{"formula": "the reaction Rh(EtCp)(cod)* → Rh(cyclo[C(CHCH3)CHCHCHCH])(cod)* + H* on Rh(211) precovered with 1.1 (EtCp) per nm²", "case": "1.78 nm² cell, cod: 1,5-cyclooctadiene", "xc": "harmonic transition-state theory on optB88-vdW//rev-vdW-DF2", "remark": "the same calculation in rev-vdW-DF2 missed its lab check on clean surfaces' barriers; may be too fast, as any rise to the separated fragments isn't counted", "log₁₀ of the reaction probability per gas-surface collision at 300 °C, without blocking by the layer": 0.0}
{"formula": "bond-breaking step MoO2F2* → MoOF2* + O* on silicon-precovered molybdenum (110), 10.7 Si nm⁻²", "case": "slab area 1.12 × 10⁻¹⁴ cm² per cell", "xc": "harmonic transition-state theory on r2SCAN+rVV10//rev-vdW-DF2", "remark": "the same calculation in rev-vdW-DF2 missed its lab check on clean surfaces' barriers; the barrier may be too high, as the path starts above the reactants' lowest state; may be too fast, as any rise to the separated fragments isn't counted", "log10 of the reactive sticking coefficient at 300 °C": 0.0}
{"formula": "reaction Ru(CH2CHCH2)2(cod)* → Ru(CH2CHCH2)(cod)* + CH2CHCH2* on Ru(0001) precovered with 10.1 H per nm²", "case": "1.59 nm² cell, cod: 1,5-cyclooctadiene", "xc": "harmonic transition-state theory on optB88-vdW//rev-vdW-DF2", "remark": "the same calculation in rev-vdW-DF2 missed its lab check on clean surfaces' barriers; the search may have missed a lower arrangement of the layer; any barrier to entering the layer is left out; may be too fast, as any rise to the separated fragments isn't counted", "log₁₀ of the reaction probability per gas-surface collision at 300 °C, without blocking by the layer": 0.0}
{"formula": "reaction Co(acac)2* → Co(acac)* + acac* on Co/Si-terminated CoSi(100) precovered with 14.1 Si per nm²", "case": "1.56 nm² cell, acac: acetylacetonate", "xc": "harmonic transition-state theory on RPBE//rev-vdW-DF2", "remark": "the surface itself rearranges; DFT didn't follow the whole path; may be too fast, as any rise to the separated fragments isn't counted", "log10 of the reactive sticking coefficient at 300 °C": -14.2}